Simulation summary

1. carbon impurity occupying germanium site 24, surrounded by 7 Ti, in an amorphous Ti0.50(Si,Ge)0.50 film contacting Si0.5Ge0.5 (wide sample 6): a tunnelling model on r2SCAN (our DFT code, on VASP's structure) log10 of the specific contact resistance in Ω cm² -8.91
2. insertion SiH(NH2) + H3Sn–SeH → H3Sn–SiH(NH2)–SeH: ωB97M-V (PySCF) well depth of the reactant complex 19.34 kJ/mol, ΔE‡_ins 4.44 kJ/mol, energy of reaction -158.80 kJ/mol
3. +2%-strained Li/Ag/Au(111) surface (one Li layer) with adsorbed oxygen: PET-MAD (a learned potential) adsorption energy of oxygen at a coverage of 1/4 ML -4.85 eV, differential Ead of O (θ from 1/4 to 1/2 ML) -3.96 eV, differential adsorption energy of oxygen on going from 1/2 to 1 monolayer -2.15 eV, surface-normal vibrational wavenumber of O at 1/4 ML 235 cm⁻¹
4. amorphous Pt0.50Si0.50 contact on Si (sample 3) with P at void site 3 of the film, next to 5 Pt and 3 Si atoms: r²SCAN (remark: the film changed) volume change on adding the dopant 11.5 Å3, post-dopant-removal residual energy -0.16 eV, magnitude of the irreversible volume change left after dopant removal 1.9 Å3
5. chemisorbed O on 1 ML Zn/Cu(111): PET-MAD (a learned potential) adsorption energy of oxygen at a coverage of 1/4 ML -2.52 eV, differential Ead of O (θ from 1/4 to 1/2 ML) -1.93 eV, differential adsorption energy of oxygen on going from 1/2 to 1 monolayer 0.635 eV, surface-normal vibrational wavenumber of O at 1/4 ML 472 cm⁻¹
6. S in a void of the film (site 1, with 1 Ti, 3 Ge and 3 Si as neighbours) at a contact of amorphous Ti0.50(Si,Ge)0.50 on Si0.5Ge0.5, wide sample 3: a tunnelling model on HSE06 + SOC log10 of the specific contact resistance in Ω cm² -8.89
7. a-Co0.50Si0.50/Si interface model 2 with Sn_Si in plane 3 (site 3, 4 Si in the first shell): r2SCAN (VASP, relaxed, force limit: 0.01) dopant segregation energy referenced to the bulk -0.0746 eV, ΔΦBn -0.0142 eV, volume change on adding the dopant 6.73 Å3
8. Σ19(331) grain boundary in Cu with S in hole 1 and its roomy atom taken out and its tight atom taken out, in a 3-fold cell: PET-MAD (a learned potential) E_seg per defect -0.761 eV, GB expansion eGB 0.661 Å
9. O* on strained Ir(111) (ε = +3%): BEEF-vdW (Quantum ESPRESSO) adsorption energy of oxygen at a coverage of 1/4 ML -1.58 eV, work function change at 1/4 ML 0.25 eV, surface-normal vibrational wavenumber of O at 1/4 ML 375 cm⁻¹
10. oxygen on Ru(0001), after 30 L of O2 at 200 K: PET-MAD (a learned potential) differential adsorption energy ΔE_diff of the last O adatoms -2.10 eV, ⟨E_ads(O)⟩ -3.05 eV
11. Sb hop in model C, entry 30 (thick Si(001)/SiO2 interface, path Si(0)-Si(+2)-O, r(Si-Si) = 2.33 Å, θ(Si-O-Si) = 141°): PET-MAD (a learned potential) energy change ΔE of the diffusion jump -0.935 eV, migration barrier Em 0.886 eV
12. W Σ3(111) with H_i at GB site 1: r2SCAN (CP2K, on a learned potential's structure) specific GB resistivity γ 1.415 fΩ m²